r2SCAN+U run on MnTcO4Br (C2/m) finished: nearest neighbours (Tc–O) = 1.71 Å, nearest neighbours (Mn–O) = 2.17 Å, nearest neighbours (Mn–Br) = 2.59 Å
r²SCAN run on Cs2NpB2O7 (C2/c) finished: nearest neighbours (B–O) = 1.35 Å, nearest neighbours (Np–O) = 1.82 Å, nearest neighbours (Cs–O) = 3.00 Å
r²SCAN run on Rb2Au2Pb intermetallic (C2/c) finished: nearest neighbours (Au–Au) = 2.83 Å, nearest neighbours (Au–Pb) = 2.90 Å, nearest neighbours (Rb–Au) = 3.43 Å
r2SCAN+rVV10 run on thorium plutonium selenide ThPu2Se3 (C2/m) finished: nearest neighbours (Pu–Se) = 2.92 Å, nearest neighbours (Th–Se) = 2.97 Å
r2SCAN+rVV10 run on Ba2La2Sb2O (I4/mmm) finished: nearest neighbours (La–O) = 2.46 Å, nearest neighbours (Ba–O) = 3.27 Å, nearest neighbours (La–Sb) = 3.44 Å
r2SCAN+rVV10 run on rubidium niobium chloride Rb2NbCl6 (I4/mmm) finished: nearest neighbours (Nb–Cl) = 2.38 Å, nearest neighbours (Rb–Cl) = 3.49 Å
r²SCAN run on aluminum silicide Al5Si (Cmmm) finished: nearest neighbours (Al–Al) = 2.78 Å, nearest neighbours (Al–Si) = 2.79 Å
r²SCAN run on Ta2Nb10InSn3 intermetallic (Pmmm) finished: nearest neighbours (Nb–Nb) = 2.55 Å, nearest neighbours (Ta–Ta) = 2.68 Å, nearest neighbours (Nb–Sn) = 2.95 Å, nearest neighbours (Ta–Sn) = 2.95 Å, nearest neighbours (Nb–In) = 2.96 Å
r²SCAN run on yttrium platinum phosphide YPtP (P63/mmc) finished: nearest neighbours (Pt–P) = 2.37 Å, nearest neighbours (Y–Pt) = 3.07 Å
r2SCAN+rVV10 run on C23H12OS2 (C2) finished: nearest neighbours (C–H) = 1.08 Å, nearest neighbours (C–O) = 1.21 Å, nearest neighbours (C–C) = 1.37 Å, nearest neighbours (C–S) = 1.70 Å
r²SCAN run on Mg3Si6P8 (P4332) finished: nearest neighbours (Si–P) = 2.23 Å, nearest neighbours (Mg–P) = 2.51 Å
r²SCAN run on Ba2HCl2F (P4/nmm) finished: nearest neighbours (Ba–F) = 2.65 Å, nearest neighbours (Ba–H) = 2.66 Å, nearest neighbours (Ba–Cl) = 3.21 Å